First-principles data

- tetragonal La2Pt2Sn (P4/mbm, tetragonal): r2SCAN meta-GGA absorptive part of the interband relative permittivity at 0.5 eV 91, absorptive part of the interband relative permittivity at 0.75 eV 40, absorptive part of the interband relative permittivity at 1 eV 34, absorptive part of the interband relative permittivity at 1.25 eV 24, absorptive part of the interband relative permittivity at 1.5 eV 18, absorptive part of the interband relative permittivity at 2 eV 12
- Sr2Rh3Ge2 (Pmma): r2SCAN meta-GGA absorptive part of the interband relative permittivity at 0.5 eV 38, absorptive part of the interband relative permittivity at 0.75 eV 24, absorptive part of the interband relative permittivity at 1 eV 23, absorptive part of the interband relative permittivity at 1.25 eV 31, absorptive part of the interband relative permittivity at 1.5 eV 29, absorptive part of the interband relative permittivity at 2 eV 17